Computed values

According to PBEsol, GaAlCaSr (#216) has an atomic volume of 26.5 A^3/atom.

According to PET-OMat-S (machine-learned potential), Ir₂FeCr (#119) has an atomic volume of 12.8 A^3/atom.

At the MS-B86bl level, AlB2-type Ga₂Ba (#191) shows an atomic volume of 29.0 A^3/atom.

At the r2SCAN level, Ga₄InP₂As₃ (#160) (3 GPa) shows an atomic volume of 22.0 A^3/atom.